Formula	System	Functional	Remark	Impurity segregation energy at its preferred segregation site, relative to its preferred site in bulk rhodium (negative if bound) [eV]
F at the Σ3 (111)[1-10] symmetric tilt grain boundary (coherent twin) in fcc Rh	1.33 solute atoms per nm²	GGA-PBEsol	the same calculation in r2SCAN missed its lab check	-0.18